Computed values

formula  symmetry  case  theory  remark  result
Pd8Zn2Se  P4/mmm  -  DFT (LDA)  -  N(E) within ~0.4 eV of EF 0.683 states/eV per atom
Cr3Si-type Ti3Pt  -  Al replacing Ti (Al_{Ti}), 1 in 24  DFT-HSE06  -  N(E) within ~0.4 eV of EF 0.778 states/eV per atom
LaRu2Ga2  I4/mmm  Au replacing Ru (Au_{Ru}), 1 in 10  BEEF-vdW  -  N(E) within ~0.4 eV of EF 0.615 states/eV per atom
ScPt5P  P4/mmm  neutral P vacancy (V_{P}), 28-atom cell  r2SCAN-L  -  N(E) within ~0.4 eV of EF 0.475 states/eV per atom
Cu2NiO3  Pmmn  -  DFT (LDA)  not the ground state  N(E) within ~0.4 eV of EF 0.582 states/eV per atom; spin polarization P close to the Fermi level 1.02 %; largest atomic spin magnetic moment 1.228 μB
Ta3W3B4  Cm  -  DFT-HSE06  -  N(E) within ~0.4 eV of EF 0.259 states/eV per atom
Nb3Te4  P63/m  Sn substituting for Nb, 1 in 12  DFT-r2SCAN  -  N(E) within ~0.4 eV of EF 0.432 states/eV per atom
Ca2RhIr3Sn4  C222  Pb replacing Sn (Pb_{Sn}) (site 2 of 3), 1 in 12  DFT-PBEsol  -  N(E) within ~0.4 eV of EF 0.495 states/eV per atom